DFT results

When a pair of neutral Ar and Sc atoms in vacuum (lowest electronic state found, relative to the separate atoms) is calculated with scalar-relativistic MP2 (remark: not checked against measurements), the V(r = 1.8 Å) is 5.354 eV, the V(r = 2 Å) is 2.628 eV, the V(r = 2.2 Å) is 1.347 eV, the V(r = 2.4 Å) is 0.755 eV, the V(r = 2.6 Å) is 0.468 eV and the V(r = 2.8 Å) is 0.307 eV.